amorphous phase of In-Ga-Zn-O with 1:1:2 cation stoichiometry, O atom (neighbours Zn at 1.95 Å (which has 4 O), Zn at 2.04 Å (4 O), In at 2.05 Å (5 O), In at 2.14 Å (6 O)), quenched sample no. 1, free of defects by LAK ΔSCF on r2SCAN geometries (remark: not checked against measurements; a learned potential made the glass) -> O 1s chemical shift in binding energy, referenced to the average of all O sites in the defect-free film -0.36 eV
a-InGaO (In:Ga = 3:1), O atom (neighbours In at 2.00 Å (which has 5 O), In at 2.03 Å (5 O), In at 2.24 Å (6 O), In at 2.62 Å (6 O); 2.72 Å from the defect) at an O vacancy holding one H (charge +1; as H on metal; the missing O was bonded to 3 In; nearest metals In at 2.0 Å, In at 2.1 Å, In at 2.2 Å, In at 3.7 Å and In at 3.7 Å) by LAK ΔSCF on r2SCAN geometries (remark: not checked against measurements; a learned potential made the glass; without the cell's charged background, about 0.2 eV higher per unit of positive charge) -> O 1s chemical shift in binding energy, referenced to the average of all O sites in the defect-free film -0.35 eV
InGaZnO4 in P2/m, Hf on In's site next to interstitial F, Ga and Zn ordered in rows, charge 0, on the In site with 6 O at 2.17 to 2.23 Å, atom: O with 1 Zn at 2.03 Å, 2 In at 2.05 to 2.21 Å, 1 Hf at 2.12 Å and 1 F at 2.27 Å, 2.1 Å from the defect by r2SCAN ΔSCF (remark: such values missed their lab check) -> O 1s BE shift referenced to the same crystallographic site in the pristine host -0.31 eV, O 1s XPS chemical shift vs. the mean of all oxygen sites in the defect-free crystal -0.54 eV, O 1s initial-state CLS vs. the equivalent site in defect-free bulk -0.46 eV, final-state relaxation contribution to the O 1s BE shift from the perfect-lattice value at the same site 0.15 eV
HfO2/SiO2 gate stack on Si(001), O atom (bonded to 2 Si at 1.62 to 1.64 Å with an angle of 177°; 2.6 Å from the defect's centre; 0.2 Å into the Si from the Si/SiO2 interface at the channel's lower face) at an O vacancy (charge 0; 0.9 Å into the amorphous SiO2 from the Si/SiO2 interface at the channel's lower face) in a stack by r2SCAN ΔSCF on HSE06 geometries (remark: atoms' shifts narrowly missed their lab check; one small model of the interface) -> defect-induced shift in the O 1s binding energy of the same atom -0.17 eV
Al2O3/SiO2 gate stack on Si(001), O atom (bonded to 3 Al at 1.79 to 1.91 Å; 1.1 Å into the amorphous Al2O3 from the SiO2/Al2O3 interface nearest the channel's lower face) in a stack by r2SCAN ΔSCF on HSE06 geometries (remark: atoms' shifts narrowly missed their lab check; one small model of the interface; includes this model's interface dipole) -> O 1s core-level shift (CLS) from the average BE inside the amorphous SiO2 covering the channel's upper face -1.20 eV
alpha-quartz silicon(IV) oxide, complex of an oxygen self-interstitial and a carbon-on-silicon substitution, charge 0, atom: O with 1 C at 1.41 Å and 1 O at 1.46 Å, part of the defect by HSE06 ΔSCF on r2SCAN geometries (remark: such values missed their lab check) -> O 1s core-level binding energy shift from the defect-free crystal 1.71 eV
bare NiSi(010), in the setting Pnma, whose b is the shortest axis, O atom (bonded to H and C, and to Si of the surface; donating an H bond to O) of intact adsorbed hexafluoroacetylacetone (enol), coverage 0.89 per nm² by r2SCAN ΔSCF on r2SCAN+rVV10 geometries (remark: not checked against measurements; the thin slab distorts; the surface is metastable, as it has a lower form) -> core-level O 1s binding-energy shift (relative to O bonded to H and C in gaseous Hhfac, after adding the adsorbate-free surface's work function) -1.99 eV, initial-state part of the O 1s shift (relative to O bonded to H and C in gaseous Hhfac, after adding the adsorbate-free surface's work function) 0.72 eV, final-state (screening) part of the O 1s shift (relative to O bonded to H and C in gaseous Hhfac, after adding the adsorbate-free surface's work function) -2.71 eV
amorphous phase of In-Ga-Zn-O with 2:1:3 cation stoichiometry, O atom (neighbours Ga at 1.77 Å (which has 4 O), Zn at 1.88 Å (4 O), Zn at 1.97 Å (4 O)), quenched sample no. 2, free of defects by LAK ΔSCF on r2SCAN geometries (remark: not checked against measurements; a learned potential made the glass) -> O 1s chemical shift in binding energy, referenced to the average of all O sites in the defect-free film -0.10 eV
4H-carborundum, complex of the carbon vacancy and an oxygen-on-carbon substitution, 4H polytype, charge 0, on the C site with 4 Si at 1.89 Å and the C site with 4 Si at 1.88 to 1.90 Å, atom: O with 3 Si at 1.84 to 1.85 Å, part of the defect by HSE06 ΔSCF on r2SCAN geometries (remark: such values missed their lab check) -> O 1s XPS chemical shift vs. O on the C site (q = +2) -1.13 eV
a-InGaO (In:Ga = 1:5), O atom (neighbours Ga at 1.85 Å (which has 4 O), Ga at 1.86 Å (4 O), In at 2.16 Å (5 O)), quenched sample no. 2, free of defects by LAK ΔSCF on r2SCAN geometries (remark: not checked against measurements; a learned potential made the glass) -> O 1s chemical shift in binding energy, referenced to the average of all O sites in the defect-free film 0.09 eV
amorphous SiO2 with a monoclinic HfO2(001) overlayer, O atom (bonded to 1 Si at 1.61 Å and 2 Hf at 2.26 to 2.29 Å; 4.7 Å from the defect's centre; 0.2 Å into the monoclinic HfO2 from the interface) at an O vacancy with 2 La in place of 2 Hf beside it (charge 0; 0.9 Å into the monoclinic HfO2 from the interface) in a stack by HSE06 ΔSCF (remark: atoms' shifts narrowly missed their lab check; one small model of the interface; includes a wider rearrangement of the stack) -> defect-induced shift in the O 1s binding energy of the same atom 0.13 eV
Ga2O3 (amorphous), O atom (neighbours Ga at 1.83 Å (which has 4 O), Ga at 1.88 Å (4 O), Ga at 2.01 Å (5 O)), quenched sample no. 4, free of defects by LAK ΔSCF on r2SCAN geometries (remark: not checked against measurements; a learned potential made the glass) -> O 1s chemical shift in binding energy, referenced to the average of all O sites in the defect-free film 0.38 eV
a-InZnO (In:Zn = 1:1), O atom (neighbours Zn at 1.96 Å (which has 4 O), In at 2.03 Å (5 O), In at 2.13 Å (5 O); 2.53 Å from the defect) at an O vacancy (charge +2; the missing O was bonded to 4 In; nearest metals In at 2.1 Å, In at 2.3 Å, In at 2.6 Å, In at 2.7 Å and Zn at 3.0 Å) by LAK ΔSCF on r2SCAN geometries (remark: not checked against measurements; a learned potential made the glass; includes a lasting rearrangement of the glass; without the cell's charged background, about 0.2 eV higher per unit of positive charge) -> O 1s chemical shift in binding energy, referenced to the average of all O sites in the defect-free film 0.12 eV
a-InGaO (In:Ga = 2:1), O atom (neighbours Ga at 1.84 Å (which has 4 O), In at 2.13 Å (5 O), In at 2.28 Å (5 O), In at 2.29 Å (6 O); 2.7 Å from the defect) at an O vacancy holding one H (charge +1; as H on metal; the missing O was bonded to 2 In and 1 Ga; nearest metals In at 2.0 Å, In at 2.1 Å, Ga at 2.8 Å, In at 3.1 Å and Ga at 3.2 Å) by HSE06 ΔSCF on r2SCAN geometries (remark: not checked against measurements; a learned potential made the glass; includes a lasting rearrangement of the glass; without the cell's charged background, about 0.2 eV higher per unit of positive charge) -> O 1s chemical shift in binding energy, referenced to the average of all O sites in the defect-free film 0.50 eV
amorphous phase of In-Ga-Zn-O with 5:1:3 cation stoichiometry, O atom (of a hydroxyl; neighbours Zn at 2.03 Å (which has 3 O), In at 2.18 Å (5 O), In at 2.36 Å (6 O); H at 1.002 Å; 1.0 Å from the defect) at interstitial H (charge -1; as a hydroxyl; nearest metals Zn at 2.4 Å, In at 2.6 Å, Zn at 2.6 Å, In at 2.7 Å and Zn at 2.9 Å) by LAK ΔSCF on r2SCAN geometries (remark: a learned potential made the glass; it may ionize in a larger cell; metals trap two of the electrons, and in HSE06 such forms are almost never as stable as charge +1; includes a lasting rearrangement of the glass; without the cell's charged background, about 0.2 eV higher per unit of positive charge) -> O 1s chemical shift in binding energy, referenced to the average of all O sites in the defect-free film 0.98 eV
HfO2 on the In-terminated (001) face of InP, O atom (bonded to 3 Hf at 2.11 to 2.38 Å and 1 In at 2.14 Å; 1.5 Å into the amorphous HfO2 from the interface) in a stack by r2SCAN ΔSCF on HSE06 geometries (remark: atoms' shifts narrowly missed their lab check; one small model of the interface) -> O 1s binding energy shift relative to the average inside the amorphous HfO2 0.11 eV
amorphous HfO2 between TiN(001) electrodes, O atom (bonded to 1 Al at 1.86 Å and 2 Hf at 2.02 to 2.14 Å; bonded to the added Al; 2.1 Å into the amorphous HfO2 from the electrode's outer plane) at Al on Ti's site (0.3 Å outside the electrode's outer plane) in a stack by PBEsol ΔSCF on r2SCAN geometries (remark: atoms' shifts narrowly missed their lab check; one small model of the interface; the stack has a lower, rebuilt form) -> defect-induced shift in the O 1s binding energy of the same atom 0.39 eV, initial-state contribution to the O 1s core-level shift relative to the same atom without the defect 0.06 eV, ΔEB^final(O 1s), screening term only, vs. the same atom without the defect 0.33 eV
amorphous phase of In-Ga-Zn-O with 5:1:6 cation stoichiometry, O atom (of a hydroxyl; neighbours Zn at 2.03 Å (which has 4 O), Ga at 2.08 Å (5 O), In at 2.51 Å (5 O); H at 0.978 Å; 0.98 Å from the defect) at interstitial H (charge -1; as a hydroxyl; nearest metals Zn at 2.4 Å, Ga at 2.5 Å, Zn at 2.6 Å, In at 2.8 Å and In at 3.0 Å) by r2SCAN ΔSCF (remark: a learned potential made the glass; it may ionize in a larger cell; metals trap two of the electrons, and in HSE06 such forms are almost never as stable as charge +1; without the cell's charged background, about 0.2 eV higher per unit of positive charge) -> O 1s chemical shift in binding energy, referenced to the average of all O sites in the defect-free film 1.23 eV
monoclinic hafnium(IV) oxide, copper-on-hafnium substitution, charge -3, atom: O with 3 Hf at 2.04 to 2.15 Å, 3.1 Å from the defect by r2SCAN ΔSCF (remark: such values missed their lab check) -> O 1s BE shift referenced to the same crystallographic site in the pristine host -1.37 eV, O 1s XPS chemical shift vs. the mean of all oxygen sites in the defect-free crystal -1.13 eV, O 1s initial-state CLS vs. the equivalent site in defect-free bulk -1.32 eV, final-state relaxation contribution to the O 1s BE shift from the perfect-lattice value at the same site -0.05 eV
bixbyite diindium trioxide, complex of a silicon-on-indium substitution and a nitrogen-on-oxygen substitution, charge 0, on the In site with 6 O at 2.13 to 2.23 Å, atom: O with 1 Si at 1.72 Å and 3 In at 2.39 to 2.47 Å, 1.7 Å from the defect by r2SCAN ΔSCF (remark: such values missed their lab check) -> O 1s core-level binding energy shift from the defect-free crystal 0.36 eV, initial-state contribution to the O 1s core-level shift relative to the perfect crystal 0.12 eV, final-state relaxation contribution to the O 1s BE shift from the perfect-lattice value 0.24 eV
amorphous Ga-Zn oxide (Ga:Zn = 1:2), O atom (neighbours Ga at 1.88 Å (which has 4 O), Zn at 1.95 Å (4 O), Zn at 1.99 Å (4 O)), defect-free, quenched sample 2 by r2SCAN ΔSCF (remark: not checked against measurements; a learned potential made the glass) -> O 1s chemical shift in binding energy, referenced to the average of all O sites in the defect-free film -0.59 eV
amorphous In-Ga-Zn oxide (In:Ga:Zn = 4:2:3), O atom (of a hydroxyl; neighbours Zn at 1.94 Å (which has 5 O), In at 2.11 Å (5 O); H at 1.017 Å; 1.02 Å from the defect) at interstitial H (charge +1; as a hydroxyl; nearest metals Zn at 2.3 Å, In at 2.4 Å, Ga at 2.5 Å, Zn at 2.7 Å and In at 3.0 Å) by r2SCAN ΔSCF (remark: a learned potential made the glass; includes a lasting rearrangement of the glass; without the cell's charged background, about 0.2 eV higher per unit of positive charge) -> O 1s chemical shift in binding energy, referenced to the average of all O sites in the defect-free film 0.64 eV
amorphous phase of In-Ga-Zn-O with 3:1:2 cation stoichiometry, O atom (neighbours Ga at 1.87 Å (which has 3 O), In at 2.06 Å (5 O), In at 2.15 Å (6 O); 3.54 Å from the defect) at an O vacancy holding one H (charge -1; as H on metal; the missing O was bonded to 2 In, 1 Ga and 1 Zn; nearest metals Ga at 1.9 Å, Zn at 1.9 Å, In at 2.1 Å, In at 2.3 Å and In at 3.7 Å) by r2SCAN ΔSCF (remark: not checked against measurements; a learned potential made the glass; metals trap two of the electrons, and in HSE06 such forms are almost never as stable as charge +1; without the cell's charged background, about 0.2 eV higher per unit of positive charge) -> O 1s chemical shift in binding energy, referenced to the average of all O sites in the defect-free film -0.16 eV
SiO2-covered Si(110), O atom (bonded to 1 H at 0.96 Å and 1 Si at 1.61 Å with an angle of 123°; 5.7 Å into the amorphous SiO2 from the interface) in a stack by PBEsol ΔSCF on HSE06 geometries (remark: atoms' shifts narrowly missed their lab check; one small model of the interface) -> O 1s binding energy shift relative to the average inside the amorphous SiO2 0.25 eV, initial-state component of the oxygen 1s chemical shift from the mean peak position inside the amorphous SiO2 -0.27 eV, core-hole screening contribution to the O 1s shift with respect to the average line in the interior of the amorphous SiO2 0.52 eV